[LAK on r2SCAN geometries] amorphous ternary oxide containing indium and zinc in a mole ratio of 2 to 1, O atom (bonded to 4 In at 2.09 to 2.35 Å) (the higher in coupling of 2 such), defect-free, melt-quenched sample 7 (remark: such values missed their lab check; a learned potential made the glass): C_Q(¹⁷O) = 2.18 MHz